We ran MACE-MPA-0+D3(BJ) (machine-learned potential) on Ca2CrO6Sb in C2/m, #12 and found that its shear modulus (Hill average) is 75.99 GPa, its Young's modulus (Hill average) is 197.3 GPa, its Poisson's ratio (Hill average) is 0.298, its longitudinal speed of sound in a polycrystal is 7.328 km/s, its transverse speed of sound in a polycrystal is 3.931 km/s and its elastic Debye temperature is 573.8 K. When Cu6BiSn in P-6m2 is calculated with SevenNet-l3i5 (machine-learned potential), the shear modulus (Hill average) is 11.14 GPa, the Young's modulus (Hill average) is 32.06 GPa, the elastic constant C11 is 85.45 GPa, the elastic constant C12 is 81.30 GPa, the elastic constant C13 is 82.50 GPa and the elastic constant C33 is 160.8 GPa.